Calculated properties

* Hg$_{5}$Se$_{4}$Te$_{4}$Zn$_{3}$ (P1): r2SCAN energy of mixing ΔE$_{mix}$ (reference states: Hg$_{2}$SeTe and Zn$_{2}$SeTe, both in space group I$\bar{4}$2m) 12.31 meV atom⁻¹